Simulation summary

PBEsol at r²SCAN's lattice run on wurtzite gallium mononitride, Mn_Ga-H_i complex, charge 0, C3v symmetry finished: bond length r(H–N) in the defect centre = 1.036 angstrom